DFT results

## orthorhombic LiRu3Al4 (#47)
DFT (r2SCAN) results
r2SCAN square-wire resistivity ρ (w = 8 nm, T = 300 K): 23.8 uOhm cm

## tetragonal Rh2Be (#139)
DFT (r2SCAN) results
r2SCAN square-wire resistivity ρ (w = 8 nm, T = 300 K): 17.8 uOhm cm

## MgAg2Zn (P4/mmm)
DFT (r2SCAN) results
r2SCAN square-wire resistivity ρ (w = 8 nm, T = 300 K): 13.4 uOhm cm

## tetragonal MgPt4AlSi (#123)
DFT (r2SCAN) results
r2SCAN square-wire resistivity ρ (w = 8 nm, T = 300 K): 12.4 uOhm cm

## orthorhombic LaCu3Ga2 (#65)
DFT (r2SCAN) results
r2SCAN square-wire resistivity ρ (w = 8 nm, T = 300 K): 21.6 uOhm cm

## ZrNbGe2Sb2 (P4mm)
DFT (r2SCAN) results
r2SCAN square-wire resistivity ρ (w = 8 nm, T = 300 K): 49.3 uOhm cm

## tetragonal Sc2CO (#123)
DFT (r2SCAN) results
r2SCAN square-wire resistivity ρ (w = 8 nm, T = 300 K): 45.6 uOhm cm

## tetragonal Mg2Rh (#139)
DFT (r2SCAN) results
r2SCAN square-wire resistivity ρ (w = 8 nm, T = 300 K): 17.5 uOhm cm

## ZnAl (P4/nmm)
DFT (r2SCAN) results
r2SCAN square-wire resistivity ρ (w = 8 nm, T = 300 K): 8.9 uOhm cm

## cubic HoHg (#221)
DFT (r2SCAN) results
r2SCAN square-wire resistivity ρ (w = 8 nm, T = 300 K): 44.7 uOhm cm

## ZrRuSb (F-43m)
DFT (r2SCAN) results
r2SCAN square-wire resistivity ρ (w = 8 nm, T = 300 K): 74.6 uOhm cm

## tetragonal SrOsPH (#129)
DFT (r2SCAN) results
r2SCAN square-wire resistivity ρ (w = 8 nm, T = 300 K): 35.2 uOhm cm